According to r2SCAN+rVV10, a surface Ni atom (bonded to 6 Al and 4 Ni, and to I of the adsorbate; level with the adsorbate-free surface's top heavy atom) beside intact adsorbed SiI4 on pristine NiAl(110) (at a coverage of 1.08/nm²) (remark: at best metastable, as a reacted form is lower) has a shortest bond length Ni-Al of 2.47 Å, a longest bond length Ni-Al of 2.53 Å, a shortest bond length Ni-Ni of 2.86 Å, a longest bond length Ni-Ni of 2.90 Å and a bond length Ni-I (to the adsorbate) of 2.66 Å.